Calculated properties

We ran r²SCAN on Ce3NpO8 (R-3m) and found that its in-plane (ab) electron effective mass is 12 m₀ and its electron effective mass along [001] is 17 m₀.
When Sr2ZnRhO6 (P21/c) is calculated with r²SCAN, the electron effective mass at 5° from the normal to the ab plane is 1.3 m₀, the effective electron mass at 5° to the a direction is 2.4 m₀ and the me*[010] is 2.4 m₀.
When Na2LuWO4(PO4) (Ibca) is calculated with r²SCAN, the me* along a is 2.1 m₀, the electron effective mass along [001] is 8.2 m₀ and the me*[010] is 9.3 m₀.
We ran r²SCAN on ErBi2O4Cl (P4/mmm) and found that its in-plane (ab) electron effective mass is 0.25 m₀ and its electron effective mass along [001] is 0.44 m₀.
When TlErGeBr6 (P312) is calculated with r2SCAN+rVV10, the in-plane (ab) electron effective mass is 1.4 m₀ and the electron effective mass along [001] is 0.86 m₀.
We ran r²SCAN on PbAlIO6 (P312) and found that its in-plane (ab) electron effective mass is 0.62 m₀ and its electron effective mass along [001] is 0.65 m₀.
We ran r2SCAN+rVV10 on C28H32NiP2S2 (P-1) and found that its effective mass mn* for electrons 10° away from [01−1] is 8.4 m₀, its effective mass mn* for electrons 8° away from [011] is 12 m₀ and its electron mass in a direction 10° away from the perpendicular to the b–c plane is 27 m₀.
We ran r²SCAN on Ba2AuF6 (Cmce) and found that its me*[010] is 2.0 m₀, its me* along a is 4.3 m₀ and its electron effective mass along [001] is 9.2 m₀.